reaction H2* → 2 H* on Si-terminated CoSi2(111) precovered with 2.0 Co(Cp) per nm², slab area 1.49 × 10⁻¹⁴ cm² per cell
functional: rev-vdW-DF2
dTS(H–H) of the breaking bond: 0.93 Å
transition-state imaginary-mode wavenumber with immobile slab atoms, sign dropped: 971 cm-1
Bader charge on the adsorbate in the transition state (net): -0.29 e
change in forward activation energy on including zero-point energy: -0.04 eV

H2(ad) → 2 H(ad) on Ir(111) (EtCp precoverage: 2.5 nm⁻²), slab area 1.61 × 10⁻¹⁴ cm² per cell
functional: rev-vdW-DF2
remark: the saddle is mainly another motion than the bond's breaking
dTS(H–H) of the breaking bond: 0.78 Å
transition-state imaginary-mode wavenumber with immobile slab atoms, sign dropped: 445 cm-1
Bader charge on the adsorbate in the transition state (net): -0.01 e
change in forward activation energy on including zero-point energy: 0.00 eV

reaction H2* + F* → HF* + H* on Mo(110) precovered with 8.0 O per nm², slab area 1.12 × 10⁻¹⁴ cm² per cell
functional: rev-vdW-DF2
dTS(H–H) of the breaking bond: 1.05 Å
H···F distance in the TS geometry (bond making): 1.20 Å
transition-state imaginary-mode wavenumber with immobile slab atoms, sign dropped: 792 cm-1
Bader charge on the adsorbate in the transition state (net): -0.62 e
change in forward activation energy on including zero-point energy: -0.01 eV

formation of 2 H* from surface-bound H2 on the (0001) facet of Ru with 1.3 Cp rings per nm² already adsorbed, slab area 1.59 × 10⁻¹⁴ cm² per cell
functional: rev-vdW-DF2
dTS(H–H) of the breaking bond: 1.13 Å
transition-state imaginary-mode wavenumber with immobile slab atoms, sign dropped: 696 cm-1
Bader charge on the adsorbate in the transition state (net): -0.14 e

the reaction H2* → 2 H* on Al-terminated RuAl(100) precovered with 14.9 F per nm², 1.07 nm² cell
functional: rev-vdW-DF2
remark: the surface itself rearranges
dTS(H–H) of the breaking bond: 1.14 Å
transition-state imaginary-mode wavenumber with immobile slab atoms, sign dropped: 1018 cm-1
Bader charge on the adsorbate in the transition state (net): -0.53 e
change in forward activation energy on including zero-point energy: 0.00 eV

elementary step H2* + Br* → HBr* + H* on Al3Ta(110) with Al termination
functional: rev-vdW-DF2
dTS(H–H) of the breaking bond: 2.36 Å
H···Br distance in the TS geometry (bond making): 1.46 Å
transition-state imaginary-mode wavenumber with immobile slab atoms, sign dropped: 106 cm-1
Bader charge on the adsorbate in the transition state (net): -0.92 e
change in forward activation energy on including zero-point energy: 0.00 eV

reaction H2* + Cl* → HCl* + H* on Si-terminated hexagonal MoSi2(10-11)
functional: rev-vdW-DF2
remark: the surface itself rearranges
dTS(H–H) of the breaking bond: 1.21 Å
H···Cl distance in the TS geometry (bond making): 1.44 Å
transition-state imaginary-mode wavenumber with immobile slab atoms, sign dropped: 176 cm-1
Bader charge on the adsorbate in the transition state (net): -0.65 e
change in forward activation energy on including zero-point energy: 0.01 eV